Task: estimate the r2SCAN on r2SCAN+rVV10 geometries result for a substrate-free Hf0.5Zr0.5O2 film 8 cation layers thick, cut parallel to the (100) plane of the tetragonal P42/nmc crystal (1 HCl adsorbed on each side of the slab per 37 Å² cell, Hf and Zr on alternating planes, indexed to a 3.6 × 3.6 × 5.2 Å bulk cell) (remark: not checked against measurements; the bare film is only metastable).
Answer: energy of adsorption on the initially bare film, per HCl (negative when energetically favoured) -2.620 eV

Q: What does one-shot HSE06 on r2SCAN+rVV10 orbitals and geometries give for an unsupported 8-cation-layer (011) slab cleaved from ferroelectric o-HfO2 (Pca21) (P ∥ c, 1 H2O(ads) per face and 1 H⁺ transferred (+ face → − face) per 37 Å² cell) (remark: not checked against measurements; the bare film is only metastable)?
A: The ΔE_ads per cell for H2O on the clean film (negative for exothermic adsorption) is -4.239 eV.